Calculated properties

* CoNiCu₂ (I-4m2), (1 0 0) slab, thickness t = 7.1 Å: PBEsol net spin moment 0.5 μ_B/atom
* CuH₂AsO₄ (Pna2₁), neutral oxygen vacancy (V_O) (site 1 of 4), vs. pure elements, 32 atoms/cell: PBE+D3(BJ) (remark: doubtful: it includes the strain energy of another functional's geometry) formation energy 1.1 eV
* ThCr2Si2-type LaCo2P2 (I4/mmm), (101) surface, 3.5 Å film: PBE calculated energy gap 0.0 eV; vs measured: bulk LaCo2P2 (I4/mmm): band gap = 0 eV (a metal, no gap)
* TaMoCuAl5 (P4/mmm), Sn substituting for Al (next to 6 Al, 2 Cu, 2 Mo and 2 Ta), 1 in 20: revTPSS (remark: doubtful: it includes the strain energy of another functional's geometry) energy of substitution 0.3 eV
* wurtz-stannite Li₂CdSnS₄, arsenic-on-sulfur substitution (As_S) (site 2 of 3), site fraction 1/16: PBEsol+D3 net spin magnetization integrated over the cell 1 μ_B, maximum site-projected spin moment 0.686 μ_B
* A-type Y₂O₃ (P-3m1), (0001) slab, thickness t = 5.8 Å: optB88-vdW (remark: doubtful: it includes the strain energy of another functional's geometry) E_surf 1.0 J/m^2; vs measured: Y2O3 (cubic, Ia-3): mean surface energy = 1.66 J/m² (surface enthalpy)
* θ-Al₂Cu (I4/mcm), silver-on-copper substitution (Ag_Cu), site fraction 1/8: rVV10 (remark: doubtful: it includes the strain energy of another functional's geometry) energy of substitution 0.8 eV
* Ag₄CaCdN₂I₂ (I4/mmm): PET-OMAD-S (machine-learned potential) incompressibility 77 GPa
* Ga2NAs (R3m): MACE-MPA-0 (machine-learned potential) volume per atom 17 A^3/atom
* ordered In₀.₅Ga₀.₅As₀.₂₅Sb₀.₇₅ (P1), cadmium-on-gallium substitution (Cd_Ga) (next to 4 Sb), site fraction 1/8: r2SCAN length of lattice vector a 4.403 angstrom, unit-cell edge length b 7.662 angstrom, cell length c 7.655 angstrom, avg. dopant–NN distance (4 neighbors) 2.762 angstrom, volume change per atom 0.503 %
* BaSc4Si3 (P4/mmm), neutral Si interstitial, 32-atom cell, from the pure elements: PBE formation energy -1.2 eV
* 2H-WSSe, two-dimensional (2D) nanosheet, 2-layer-thick film: LDA (remark: doubtful) ionization potential 4.6 eV